Calculated properties

We ran r2SCAN+rVV10 on Br5 P1 Sr4 (C2/m) and found that its rms vibrational amplitude of Sr in the a direction at 298 K is 0.120 Å, its Sr rms displacement from equilibrium along b, ⟨u_b²⟩^(1/2), at 298 K is 0.112 Å, its rms displacement of Sr along c at 298 K is 0.145 Å, its rms vibrational amplitude of P in the a direction at 298 K is 0.108 Å, its P rms displacement from equilibrium along b, ⟨u_b²⟩^(1/2), at 298 K is 0.099 Å and its rms displacement of P along c at 298 K is 0.111 Å.
We ran r²SCAN on Ba3 O9 Pt2 Zr1 (P6$_3$/mmc) and found that its rms displacement of Ba along c at 298 K is 0.105 Å, its √⟨u_⊥c²⟩ of Ba at 298 K is 0.085 Å, its rms displacement of Pt along c at 298 K is 0.055 Å, its √⟨u_⊥c²⟩ of Pt at 298 K is 0.058 Å, its rms displacement of Zr along c at 298 K is 0.060 Å and its √⟨u_⊥c²⟩ of Zr at 298 K is 0.062 Å.